With GGA-PBEsol, we obtain for the (010) surface of CaYO4 (space group Cm) (3.7 Å film) a density of states within about 0.2 eV of the Fermi energy of 1.158 states/eV per atom.
With GGA-PBEsol, we obtain for the (100) surface plane of GaPt4Zn3 (space group I4/mmm, no. 139) (thickness t = 6.0 Å) a density of states within about 0.2 eV of the Fermi energy of 0.407 states/eV per atom.